N replacing O near the interface of an amorphous Al$_2$O$_3$ layer on amorphous InGaZnO$_4$, 0.6 Å from interface 2 on the amorphous InGaZnO$_4$ side; HSE06 (remark: one site in one model; a metastable level; the glass itself may hold the carrier; includes a wider rearrangement of the stack; an unsure charge correction; this method missed its lab check); +3/+2 trap level above the valence band edge of amorphous InGaZnO$_4$ 1.63 eV; +2/+1 trap level above the valence band edge of amorphous InGaZnO$_4$ 0.77 eV
interstitial O near the a-SiO$_2$/a-InGaZnO$_4$ interface (model 2), 4.0 Å deep in a-InGaZnO$_4$ from interface 2, coordination 2 In + 1 Zn (q = +2), 2 In + 1 Zn (q = -2); HISS (remark: one site in one model; the defect moves or rebonds away from this site; not converged with the cell's size; the same calculation in HSE06 missed its lab check); 0/-2 trap level above the valence band edge of amorphous InGaZnO$_4$ 2.38 eV